First-principles data

Formula & Symmetry & Case & observed & Functional & Remark & Result \\
\hline
Au$_2$CuGe$_4$ (gold copper germanide) & R-3m & - & - & hybrid DFT (HSE06) & - & volume 18.8 Å^3/atom \\
Hf$_4$CrCN$_4$ & I4mm & - & - & DFT (r2SCAN) & - & magnetic moment 0.31 Bohr magnetons per atom \\
CH7N7O4 & Pc & - & - & DFT (r2SCAN) & doubtful & directionally averaged hole effective mass (harmonic mean) 4.963 m_0 \\
Cd$_7$HgSeTe$_7$ & R3m & - & - & DFT (r2SCAN) & - & electron band mass 0.07 m_0 \\
Ti2VSi3 & Amm2 & +0.5% biaxial strain in the (010) plane & - & DFT (r2SCAN) & - & maximum distance from V to its first-shell neighbors 2.829 Å; relative change in the (010) interplanar spacing -0.442 % \\
intermetallic TaWCo$_3$Cu & R3m & - & - & DFT (PBEsol) & - & magnetic moment 0.06 Bohr magnetons per atom \\
Sn$_2$Cd$_2$SeTe$_3$ & Cmmm & - & - & DFT (r2SCAN) & - & volume 28.8 Å^3/atom \\
intermetallic Hf$_2$CoRh & P4/mmm & - & - & PET-OMat-S (machine-learned potential) & - & volume 16.5 Å^3/atom \\
KSbF$_6$ & Fm-3m & +1.5% uniaxial strain along [001] & unstrained KSbF6 (cubic, Ia-3): density = 3.457 g/cm³ & DFT (PBEsol) & - & ρ 2.433 g/cm^3; mean nearest-neighbour (NN) spacing 1.995 Å; shortest F–neighbor distance in the first coordination shell 1.907 Å; maximum distance from F to its first-shell neighbors 1.908 Å; average transverse strain -0.103 % \\
monoclinic Pt$_3$Si & - & -2% biaxial strain in the (100) plane & - & DFT (r2SCAN) & - & maximum distance from Si to its first-shell neighbors 2.559 Å; relative change in the (100) interplanar spacing 2.516 % \\
Cr$_2$CoGe (chromium cobalt germanide) & F-43m & - & - & DFT (r2SCAN) & doubtful & volume 12.6 Å^3/atom \\
intermetallic La$_4$CoBi$_2$ & P2$_1$/m & - & - & BEEF-vdW & - & volume 32.5 Å^3/atom \\